Relaxed structures from a DFT study of interstitial F near the interface of amorphous Al2O3 on amorphous InGaZnO4

They can include metastable forms and reference structures, such as a clean host or a free molecule. Learned potentials proposed many of the starting structures, and made any amorphous part.

A periodic cell (Al52FGa20In20O158Zn20, charge +1), relaxed in r2SCAN:
271
Lattice="11 0 0 0 11 0 0 0 25.6374" pbc="T T T"
O 7.574 9.477 0.223
O 0.269 9.909 0.236
Ga 8.293 3.747 0.315
In 2.571 3.957 0.496
O 5.703 7.179 0.645
Zn 6.94 0.246 0.683
Zn 3.535 0.547 0.68
Ga 5.693 5.299 1.081
O 8.971 5.326 1.085
In 3.58 7.516 1.077
O 1.39 7.716 1.13
In 9.409 9.082 1.058
O 5.851 3.224 1.176
In 10.95 6.14 1.166
O 3.839 5.389 1.319
O 3.079 2.211 1.638
O 9.083 2.664 1.611
Zn 10.991 2.893 1.641
O 3.343 9.81 1.585
O 0.4 0.966 1.736
Zn 1.466 9.643 1.833
O 0.933 4.475 2.184
O 5.827 0.283 2.358
O 9.648 7.537 2.54
O 8.791 10.592 2.473
Ga 5.807 2.117 2.578
O 6.412 5.561 2.864
Zn 8.461 5.804 2.944
Ga 10.364 0.306 3.084
O 4.331 7.706 3.078
Ga 2.857 2.048 3.438
Zn 8.857 2.887 3.512
O 0.402 9.735 3.49
In 4.292 9.892 3.47
O 1.066 6.732 3.709
O 7.17 2.086 3.823
O 4.61 2.7 3.891
Zn 5.011 4.707 3.988
Ga 1.357 4.891 3.971
Ga 10.74 7.989 3.973
O 2.93 0.382 4.146
In 7.38 10.924 4.142
Zn 2.889 7.141 4.248
O 9.369 4.558 4.26
In 6.063 7.332 4.283
O 1.651 3.028 4.371
O 10.116 1.48 4.484
O 6.023 9.399 4.5
O 3.228 5.215 4.566
O 7.955 6.917 5.014
Zn 1.617 10.217 5.004
O 2.983 8.867 5.082
Ga 5.733 2.438 5.508
O 6.2 4.242 5.535
O 8.761 10.072 5.5
Zn 0.139 2.987 5.658
O 10.669 8.156 5.775
O 0.871 4.936 5.899
O 6.634 0.93 5.969
In 8.296 5.01 5.964
O 5.119 6.841 6.137
In 2.814 4.084 6.386
In 9.779 0.57 6.465
O 4.155 2.361 6.584
In 8.687 8.244 6.604
Zn 0.329 6.573 6.727
O 0.856 10.806 6.696
In 3.944 8.351 6.866
O 9.736 2.663 7.031
Zn 2.752 0.972 7.063
O 1.507 2.566 7.189
O 4.202 10.452 7.264
Zn 5.669 5.421 7.41
O 9.447 6.313 7.402
O 1.809 7.753 7.527
In 6.4 10.824 7.675
O 7.451 4.46 7.798
Ga 0.863 9.339 7.845
O 7.118 8.827 7.888
O 4.016 4.533 8.043
O 8.455 0.46 8.133
In 8.061 2.568 8.504
Ga 4.405 2.746 8.562
O 10.162 9.154 8.598
O 6.066 1.91 8.676
In 0.198 3.042 8.768
Zn 8.563 5.524 9.037
O 4.28 8.371 8.975
O 3.337 1.209 9.102
Ga 3.925 10.277 9.156
O 6.025 6.093 9.341
O 2.024 9.837 9.282
Zn 2.427 7.736 9.48
O 10.951 1.151 9.607
O 9.394 3.755 9.703
In 6.346 8.13 9.723
O 5.703 10.408 9.833
In 9.369 10.921 9.963
Zn 1.675 0.556 10.091
O 1.595 3.881 10.05
Ga 10.103 7.995 10.086
O 0.687 7.176 10.235
O 8.503 7.071 10.251
O 4.493 3.424 10.429
Ga 4.826 5.266 10.443
Zn 6.075 1.268 10.568
O 8.03 1.421 10.61
O 3.288 6.442 10.664
Ga 2.827 3.042 11.213
In 1.427 5.56 11.348
O 9.843 9.408 11.335
O 2.166 1.419 11.718
In 9.082 2.787 11.743
O 10.417 5.373 11.926
O 5.926 8.419 11.946
O 3.413 9.292 11.851
Zn 8.449 6.156 12.04
Ga 4.237 7.446 12.03
O 5.289 5.855 12.158
O 5.194 1.167 12.255
O 7.91 4.396 12.389
Zn 5.061 10.258 12.361
O 10.665 4.016 12.477
O 2.663 4.298 12.549
O 10.139 1.182 12.783
Ga 0.969 1.207 13.074
Ga 9.851 8.957 13.135
O 8.422 7.716 13.254
Ga 2.304 9.059 13.318
Zn 4.26 4.82 13.465
O 3.178 7.282 13.524
O 0.552 8.183 13.471
Ga 5.884 1.97 13.708
Ga 6.727 8.308 13.721
O 7.741 2.134 13.806
O 1.507 10.682 13.911
F 0.71 5.615 13.98
O 6.31 10.084 14.047
O 5.78 3.761 14.117
Al 7.659 4.008 14.088
O 0.992 2.542 14.294
Al 0.03 4.005 14.301
O 9.534 9.92 14.65
In 9.278 1.028 14.796
O 9.372 3.803 14.913
Al 0.663 7.114 14.876
O 7.448 5.549 15.035
O 3.145 9.2 15.089
O 5.71 7.543 15.193
Al 3.68 7.479 15.333
O 5.3 1.355 15.387
O 4.1 5.654 15.371
Al 6.199 10.842 15.64
O 10.173 7.195 15.739
Al 1.974 10.385 15.658
O 3.07 3.354 15.842
Al 5.811 5.625 15.813
O 2.014 6.776 15.869
Al 1.398 2.489 16.086
O 0.682 4.247 16.075
Al 2.496 5.012 16.137
Al 8.572 6.457 16.125
O 7.822 0.251 16.236
Al 9.784 8.969 16.184
O 2.215 0.962 16.297
O 8.126 8.229 16.34
O 0.512 9.555 16.345
O 10.51 1.855 16.432
Al 4.6 2.696 16.408
Al 9.704 3.487 16.734
O 5.716 4.059 16.804
O 5.513 9.707 16.78
Al 6.46 8.17 16.932
O 8.879 5.081 17.234
O 8.019 2.749 17.276
O 4.001 7.633 17.319
O 6.659 6.347 17.352
Al 7.23 4.273 17.674
O 2.732 10.129 17.677
Al 7.861 1.083 17.794
O 4.276 1.888 17.931
O 2.528 5.164 17.898
Al 4.199 9.288 17.869
Al 2.621 1.022 18.148
O 1.513 2.549 18.055
Al 1 9.546 18.07
Al 2.736 6.849 18.336
O 10.284 3.458 18.514
O 10.144 9.064 18.458
O 1.362 7.915 18.567
O 6.451 0.479 18.656
O 9.312 0.768 18.745
Al 10.874 1.751 18.679
Al 1.141 4.271 18.663
O 6.714 8.463 18.711
O 0.859 0.167 18.815
O 0.09 5.706 18.855
Al 9.431 5.017 19.221
Al 7.183 6.763 19.162
O 8.926 6.815 19.313
Al 10.684 7.395 19.253
O 7.446 4.716 19.364
Al 5.093 1.476 19.486
O 4.535 9.32 19.645
Al 9.465 10.25 19.639
Al 6.363 9.928 19.811
O 3.308 0.852 19.896
O 3.436 6.721 19.96
O 1.847 4.218 20.36
O 5.924 6.361 20.352
O 0.44 1.881 20.451
O 5.969 2.773 20.453
O 7.985 10.136 20.507
Al 0.975 0.163 20.715
Al 6.127 4.597 20.808
Al 4.826 7.735 20.758
O 2.055 9.722 20.837
O 5.548 0.323 20.891
O 9.758 4.692 20.945
O 0.096 7.446 20.98
Al 3.743 10.436 20.968
Al 2.93 5.45 21.069
O 10.447 10.319 21.057
Al 1.278 2.969 21.495
O 6.194 8.75 21.456
O 4.358 4.544 21.636
Al 6.585 1.636 21.827
Al 0.043 5.762 21.821
Al 1.65 8.147 21.772
O 3.603 8.241 22.013
Al 7.578 9.594 22.145
O 1.81 6.264 22.164
O 8.252 2.324 22.25
O 7.173 4.839 22.307
Al 8.856 4.179 22.397
O 0.991 0.442 22.523
O 2.676 2.436 22.509
O 0.418 3.959 22.643
O 3.852 10.913 22.771
Al 4.128 3.349 22.927
Al 10.595 10.22 22.864
O 6.974 0.084 23.007
O 9.054 9.064 22.989
O 5.597 2.378 23.131
O 9.775 5.928 23.093
Al 2.453 0.834 23.313
O 0.752 8.835 23.268
O 5.015 6.427 23.582
Al 4.142 7.9 23.639
Al 6.57 5.752 23.714
Al 9.274 7.451 23.771
Al 5.338 10.822 23.754
Al 8.698 1.714 23.875
O 9.992 0.52 24.177
O 9.299 3.533 24.204
O 7.572 7.16 24.189
Al 0.085 3.931 24.339
O 5.359 9.114 24.25
O 4.055 3.471 24.69
O 2.824 8.044 24.765
O 2.132 0.527 24.972
Al 5.709 2.639 25.028
Al 1.04 8.388 25.012
O 6.69 4.601 25.098
O 5.189 0.805 25.24
O 7.497 1.941 25.184
O 0.99 5.146 25.212
O 10.262 7.657 25.233
Al 6.561 8.22 25.203
O 0.568 2.571 25.344
Al 0.427 0.741 25.505

A periodic cell (Al52FGa20In20O158Zn20, charge +1), relaxed in r2SCAN:
271
Lattice="11 0 0 0 11 0 0 0 25.6374" pbc="T T T"
O 7.568 9.486 0.222
O 0.274 9.917 0.244
Ga 8.302 3.763 0.317
In 2.575 3.948 0.502
Zn 6.946 0.261 0.666
Zn 3.539 0.542 0.674
O 5.712 7.199 0.688
Ga 5.69 5.307 1.084
O 8.977 5.328 1.128
In 3.576 7.514 1.073
O 1.386 7.72 1.147
In 9.403 9.084 1.05
O 5.83 3.226 1.176
In 10.952 6.144 1.193
O 3.836 5.389 1.326
O 9.076 2.659 1.61
Zn 10.979 2.89 1.63
O 3.333 9.816 1.595
O 0.411 0.968 1.742
O 3.07 2.2 1.654
Zn 1.455 9.643 1.847
O 0.926 4.452 2.209
O 5.825 0.275 2.355
O 8.789 10.608 2.451
Ga 5.785 2.111 2.568
O 9.624 7.557 2.559
O 6.384 5.545 2.882
Zn 8.448 5.813 2.979
Ga 10.361 0.305 3.077
O 4.28 7.696 3.091
Ga 2.826 2.02 3.447
Zn 8.837 2.878 3.502
O 0.39 9.733 3.516
In 4.263 9.873 3.482
O 1.005 6.704 3.725
O 7.144 2.089 3.825
O 4.583 2.677 3.892
Zn 4.966 4.685 3.973
Ga 1.312 4.86 3.994
Ga 10.712 7.996 3.997
In 7.357 10.898 4.094
O 2.904 0.355 4.165
Zn 2.833 7.117 4.232
O 9.348 4.53 4.289
In 6.017 7.307 4.282
O 1.648 2.992 4.436
O 10.107 1.47 4.486
O 6.002 9.373 4.485
O 3.186 5.194 4.567
O 7.915 6.863 5.001
Zn 1.597 10.204 5.043
O 2.921 8.818 5.122
O 8.748 10.01 5.43
Ga 5.708 2.4 5.486
O 6.145 4.215 5.551
Zn 0.11 2.964 5.717
O 10.643 8.117 5.814
O 6.595 0.875 5.926
O 0.833 4.894 5.918
In 8.249 4.958 5.979
O 5.078 6.817 6.138
In 9.745 0.516 6.412
In 2.784 4.029 6.368
O 4.123 2.295 6.58
In 8.638 8.192 6.571
Zn 0.255 6.507 6.757
O 0.808 10.741 6.753
In 3.852 8.267 6.902
Zn 2.701 0.93 7.125
O 9.741 2.582 7.081
O 1.488 2.553 7.289
O 4.112 10.383 7.291
Zn 5.632 5.359 7.364
O 9.37 6.257 7.417
O 1.736 7.645 7.621
In 6.331 10.77 7.619
O 7.421 4.356 7.813
O 7.062 8.782 7.819
Ga 0.811 9.252 7.884
O 3.978 4.489 8.02
O 8.447 0.341 8.074
In 8.068 2.463 8.499
Ga 4.417 2.69 8.516
O 6.06 1.806 8.622
O 10.156 8.978 8.709
In 0.207 3.018 8.888
O 4.174 8.29 9.012
O 3.308 1.169 9.148
Zn 8.475 5.462 9.063
Ga 3.844 10.204 9.186
O 6.011 6.085 9.269
O 1.942 9.775 9.336
Zn 2.33 7.587 9.574
In 6.282 8.135 9.651
O 10.864 1.154 9.809
O 9.342 3.665 9.762
O 5.663 10.318 9.759
In 9.363 10.737 9.878
Zn 1.614 0.488 10.169
O 4.578 3.392 10.332
O 1.501 3.818 10.336
O 8.43 6.982 10.309
Ga 10.092 7.831 10.256
Ga 4.842 5.235 10.401
Zn 6.058 1.143 10.513
O 8.005 1.245 10.54
O 0.647 6.927 10.461
O 3.36 6.391 10.772
Ga 2.967 2.929 11.205
O 9.824 9.328 11.373
O 2.219 1.357 11.749
In 9.205 2.44 11.684
In 1.56 5.477 11.73
O 3.381 9.297 11.847
O 5.627 5.898 12.037
Ga 4.326 7.513 12.004
O 5.955 8.491 11.981
Zn 7.624 6.398 12.058
O 5.147 1.173 12.18
Zn 4.955 10.291 12.45
O 3.073 4.176 12.506
O 9.935 4.248 12.524
O 8.456 4.588 12.563
O 10.223 1.008 12.798
Ga 1.035 1.22 13.127
Ga 9.848 8.999 13.207
O 8.342 7.802 13.3
Ga 2.274 9.017 13.347
O 7.819 2.099 13.53
Zn 4.468 4.917 13.498
O 3.317 7.274 13.488
O 0.53 8.153 13.465
Ga 5.949 1.954 13.595
O 0.997 5.432 13.708
O 5.973 3.765 13.872
Ga 6.738 8.478 13.859
O 1.555 10.685 13.923
O 6.254 10.229 14.073
O 0.833 2.63 14.248
Al 7.746 3.96 14.17
Al 10.86 4.167 14.295
F 9.809 5.803 14.473
Al 0.573 6.869 14.735
O 9.544 9.973 14.715
In 9.346 1.108 14.836
O 9.291 3.461 15.013
O 7.436 5.53 15.069
O 3.174 9.219 15.064
O 5.741 7.614 15.235
O 5.326 1.478 15.318
O 4.171 5.687 15.346
Al 3.677 7.502 15.331
O 2.014 6.79 15.732
Al 2.037 10.444 15.671
Al 6.189 10.964 15.688
O 3.04 3.424 15.777
Al 5.85 5.741 15.889
Al 8.836 6.471 15.904
Al 2.464 5.075 16.041
O 10.423 7.384 15.998
Al 1.367 2.554 16.052
O 0.571 4.299 16.077
O 7.819 0.397 16.227
O 2.278 1.058 16.239
O 8.194 8.199 16.263
Al 9.891 9.044 16.283
Al 4.58 2.779 16.372
O 0.545 9.792 16.394
O 10.587 1.858 16.573
O 5.76 4.09 16.729
Al 9.742 3.508 16.806
O 5.574 9.748 16.79
Al 6.573 8.21 16.944
O 8.921 5.154 17.177
O 3.957 7.682 17.288
O 8.049 2.829 17.382
O 6.575 6.39 17.439
Al 7.26 4.384 17.64
O 2.799 10.219 17.644
Al 7.888 1.16 17.829
O 2.513 5.222 17.822
Al 4.234 9.318 17.849
O 4.323 1.96 17.895
O 1.564 2.615 18.045
Al 2.666 1.105 18.115
Al 1.056 9.632 18.068
Al 2.727 6.887 18.318
O 10.152 9.133 18.433
Al 10.913 1.786 18.634
O 10.329 3.521 18.555
O 1.388 7.997 18.564
O 6.472 0.524 18.655
Al 1.167 4.321 18.651
O 6.79 8.53 18.717
O 0.918 0.224 18.835
O 9.336 0.81 18.766
O 0.134 5.765 18.883
Al 9.464 5.081 19.222
Al 7.213 6.804 19.172
Al 10.706 7.458 19.225
O 8.958 6.869 19.328
O 7.473 4.79 19.355
Al 5.128 1.542 19.464
O 4.564 9.359 19.634
Al 9.478 10.291 19.642
Al 6.39 9.978 19.811
O 3.367 0.924 19.86
O 3.455 6.749 19.932
O 1.886 4.255 20.347
O 0.462 1.922 20.447
O 5.954 6.421 20.381
O 5.997 2.828 20.453
O 8.004 10.194 20.526
Al 0.984 0.209 20.719
Al 4.835 7.782 20.748
Al 6.159 4.651 20.803
O 5.573 0.379 20.887
O 9.773 4.742 20.948
O 2.101 9.787 20.853
Al 3.78 10.522 20.938
O 0.118 7.511 20.965
Al 2.949 5.494 21.061
O 10.472 10.337 21.054
Al 1.294 3.017 21.48
O 6.194 8.81 21.466
O 4.378 4.596 21.647
Al 6.599 1.682 21.825
Al 0.049 5.822 21.8
Al 1.669 8.191 21.763
O 3.609 8.222 22.018
O 1.812 6.294 22.151
Al 7.59 9.634 22.151
O 8.27 2.356 22.257
O 7.195 4.868 22.317
Al 8.884 4.212 22.397
O 0.99 0.474 22.535
O 2.689 2.465 22.501
O 0.424 3.982 22.643
O 3.869 10.946 22.759
Al 4.138 3.385 22.921
Al 10.608 10.241 22.861
O 6.985 0.117 23.023
O 9.062 9.091 22.996
O 5.61 2.42 23.133
O 9.793 5.964 23.093
Al 2.463 0.861 23.305
O 0.764 8.86 23.274
Al 4.14 7.906 23.646
Al 6.586 5.765 23.726
O 5.028 6.44 23.654
Al 5.345 10.833 23.748
Al 9.278 7.477 23.773
Al 8.703 1.732 23.877
O 9.996 0.537 24.188
O 9.312 3.558 24.22
O 7.582 7.176 24.206
Al 0.101 3.947 24.338
O 5.351 9.128 24.26
O 4.054 3.484 24.691
O 2.821 8.05 24.775
O 2.143 0.538 24.966
Al 5.708 2.651 25.024
Al 1.039 8.398 25.016
O 6.702 4.62 25.12
O 5.192 0.817 25.236
O 7.499 1.962 25.186
O 0.993 5.154 25.24
O 10.265 7.666 25.243
Al 6.55 8.226 25.21
O 0.583 2.582 25.348
Al 0.437 0.747 25.498

A periodic cell (Al52FGa20In20O158Zn20, charge +1), relaxed in r2SCAN:
271
Lattice="11 0 0 0 11 0 0 0 25.6374" pbc="T T T"
O 7.588 9.495 0.228
Ga 8.304 3.767 0.328
O 0.293 9.937 0.26
In 2.588 3.963 0.507
Zn 6.966 0.264 0.694
Zn 3.567 0.549 0.691
O 5.715 7.201 0.66
Ga 5.709 5.316 1.076
O 8.981 5.342 1.105
In 3.59 7.525 1.084
O 1.406 7.737 1.146
In 9.424 9.105 1.059
O 5.882 3.244 1.177
In 10.96 6.164 1.183
O 3.856 5.397 1.333
O 3.112 2.215 1.649
O 9.098 2.672 1.613
O 3.355 9.828 1.611
Zn 0 2.915 1.657
O 0.431 0.993 1.759
Zn 1.479 9.654 1.857
O 0.94 4.494 2.196
O 5.837 0.298 2.362
O 9.658 7.562 2.544
O 8.801 10.624 2.459
Ga 5.798 2.132 2.571
O 6.404 5.572 2.865
Zn 8.457 5.835 2.959
Ga 10.376 0.32 3.088
O 4.301 7.713 3.097
Ga 2.852 2.034 3.441
Zn 8.854 2.897 3.507
O 0.407 9.747 3.51
In 4.28 9.894 3.502
O 1.055 6.734 3.733
O 7.159 2.114 3.827
O 4.601 2.704 3.89
Zn 4.983 4.715 3.956
Ga 1.344 4.892 3.986
Ga 10.74 8.002 3.987
In 7.381 10.934 4.122
O 2.923 0.382 4.191
O 9.372 4.562 4.262
Zn 2.877 7.139 4.279
In 6.038 7.336 4.286
O 1.646 3.025 4.358
O 10.108 1.481 4.489
O 6.032 9.403 4.48
O 3.211 5.209 4.582
O 7.942 6.912 4.973
Zn 1.604 10.206 5.045
O 2.965 8.854 5.139
Ga 5.75 2.444 5.478
O 6.177 4.26 5.518
O 8.775 10.067 5.461
Zn 0.129 2.954 5.628
O 10.665 8.142 5.793
O 6.624 0.919 5.946
O 0.854 4.906 5.923
In 8.274 5.012 5.947
O 5.078 6.843 6.131
In 2.807 4.05 6.382
In 9.777 0.542 6.473
O 4.179 2.341 6.581
In 8.663 8.247 6.567
Zn 0.281 6.536 6.745
O 0.819 10.746 6.741
In 3.881 8.299 6.937
O 9.744 2.626 7.023
Zn 2.781 0.922 7.066
O 1.522 2.498 7.136
Zn 5.649 5.39 7.348
O 4.171 10.4 7.33
O 9.378 6.324 7.376
O 1.749 7.68 7.609
In 6.353 10.828 7.654
O 7.424 4.434 7.777
O 7.043 8.825 7.773
Ga 0.802 9.278 7.89
O 4.012 4.51 8.048
O 8.431 0.426 8.133
In 8.088 2.568 8.47
Ga 4.429 2.698 8.527
O 6.09 1.859 8.651
In 0.246 3.048 8.716
O 10.12 9.07 8.666
Zn 8.484 5.576 9.011
O 4.211 8.316 9.043
O 3.336 1.167 9.104
Ga 3.887 10.213 9.247
O 5.969 6.092 9.27
O 1.96 9.763 9.338
O 10.907 1.17 9.568
O 9.46 3.882 9.574
Zn 2.272 7.622 9.576
In 6.33 8.135 9.612
O 1.698 3.856 9.95
O 5.726 10.361 9.855
Zn 1.617 0.536 10.029
In 9.342 10.925 9.959
Ga 9.999 7.934 10.203
Ga 4.705 5.246 10.293
O 0.492 6.93 10.334
O 8.325 7.111 10.25
O 4.568 3.38 10.365
Zn 6.127 1.315 10.567
O 8.093 1.572 10.589
O 3.2 6.365 10.722
Ga 2.904 2.958 11.123
O 9.724 9.406 11.341
In 1.247 5.311 11.466
O 2.193 1.362 11.634
In 9.18 3.044 11.562
O 3.515 9.281 11.738
Ga 4.276 7.432 11.941
O 6.054 8.326 11.95
O 5.367 5.827 12.024
Zn 7.465 6.416 11.977
O 5.021 1.055 12.103
O 7.94 4.572 12.222
Zn 5.244 10.162 12.157
O 10.957 3.606 12.256
O 2.77 4.149 12.499
O 10.348 0.659 12.858
Ga 10.441 9.759 13.028
Ga 1.097 1.286 13.058
O 0.757 8.451 13.305
Ga 2.544 9.179 13.329
Zn 4.241 4.864 13.431
O 7.443 1.264 13.535
O 0.668 5.691 13.467
O 3.383 7.386 13.52
Ga 5.6 1.752 13.648
O 8.13 7.269 13.666
O 8.254 2.489 13.811
O 5.674 3.546 13.767
Al 7.331 4.11 13.778
Ga 6.697 8.334 13.898
O 1.693 10.776 13.944
Al 0.241 4.075 13.984
O 6.176 10.067 14.093
O 1.029 2.54 14.313
Al 0.725 7.081 14.468
F 9.564 4.208 14.64
O 9.462 9.851 14.572
In 9.351 0.923 14.897
O 7.208 5.326 15.031
O 3.202 9.242 15.157
O 4.074 5.635 15.318
O 5.679 7.543 15.345
O 5.197 1.351 15.424
O 10.261 7.214 15.399
Al 3.671 7.498 15.352
Al 8.607 6.49 15.453
O 1.97 6.798 15.657
Al 2.001 10.407 15.726
Al 6.18 10.873 15.683
O 3.029 3.398 15.877
O 0.645 4.312 15.97
Al 5.705 5.69 15.961
Al 9.843 8.848 15.98
Al 1.371 2.544 16.086
Al 2.409 5.077 16.078
O 7.806 0.314 16.256
O 10.472 2.018 16.324
O 8.189 8.142 16.274
O 2.15 1.004 16.359
O 0.447 9.639 16.363
Al 4.542 2.728 16.463
Al 9.815 3.691 16.703
O 5.687 4.054 16.812
O 5.565 9.707 16.842
O 8.895 5.24 16.905
Al 6.566 8.167 16.975
O 8.092 2.865 17.171
O 3.909 7.639 17.312
Al 7.314 4.424 17.515
O 6.552 6.34 17.453
O 2.704 10.149 17.683
Al 7.879 1.225 17.78
O 2.466 5.24 17.848
Al 4.178 9.29 17.839
O 4.225 1.911 17.975
O 1.468 2.62 18.077
Al 0.934 9.587 18.101
Al 2.574 1.051 18.186
Al 2.706 6.886 18.382
O 10.269 3.564 18.499
O 6.477 0.58 18.648
O 1.344 7.953 18.586
O 10.178 9.115 18.623
O 9.324 0.872 18.749
Al 1.165 4.339 18.711
O 6.813 8.494 18.733
O 0.857 0.239 18.841
Al 10.867 1.853 18.76
O 0.11 5.749 18.966
Al 7.224 6.765 19.161
O 7.537 4.73 19.284
Al 9.448 5.054 19.328
Al 10.677 7.452 19.328
O 8.951 6.823 19.404
Al 5.093 1.513 19.499
O 4.562 9.335 19.618
Al 9.473 10.353 19.675
Al 6.388 9.974 19.783
O 3.276 0.872 19.939
O 3.469 6.736 19.969
O 1.914 4.248 20.379
O 5.966 6.367 20.356
O 0.449 1.954 20.495
O 5.994 2.8 20.466
O 7.984 10.243 20.524
Al 1.006 0.217 20.739
Al 4.872 7.758 20.746
Al 6.167 4.612 20.791
O 5.545 0.345 20.879
O 2.052 9.742 20.852
O 9.802 4.674 21.017
Al 3.754 10.437 20.975
Al 2.977 5.487 21.104
O 0.106 7.478 21.054
O 10.446 10.429 21.1
O 6.23 8.774 21.443
Al 1.334 3.014 21.529
O 4.401 4.575 21.656
Al 6.605 1.648 21.831
Al 1.665 8.184 21.798
Al 0.082 5.788 21.876
O 3.644 8.287 22.004
Al 7.601 9.627 22.139
O 1.857 6.309 22.191
O 8.269 2.342 22.27
O 7.196 4.861 22.307
Al 8.863 4.187 22.437
O 1.028 0.489 22.546
O 2.727 2.459 22.525
O 0.512 4.017 22.685
O 3.877 10.928 22.783
Al 4.169 3.378 22.941
Al 10.62 10.267 22.885
O 6.985 0.105 23.011
O 9.073 9.095 22.994
O 5.626 2.396 23.143
O 9.802 5.946 23.137
Al 2.494 0.862 23.331
O 0.779 8.886 23.294
O 5.032 6.456 23.595
Al 4.158 7.93 23.639
Al 6.587 5.778 23.71
Al 9.291 7.483 23.778
Al 5.359 10.84 23.764
Al 8.722 1.73 23.89
O 10.021 0.548 24.203
O 9.333 3.547 24.216
O 7.589 7.184 24.195
O 5.376 9.134 24.26
Al 0.115 3.965 24.363
O 4.084 3.494 24.705
O 2.843 8.067 24.773
O 2.162 0.551 24.989
Al 5.732 2.652 25.033
Al 1.059 8.418 25.029
O 6.713 4.626 25.097
O 5.213 0.822 25.25
O 7.519 1.961 25.193
O 1.013 5.18 25.241
O 10.279 7.689 25.244
Al 6.574 8.237 25.21
O 0.605 2.602 25.366
Al 0.461 0.767 25.525
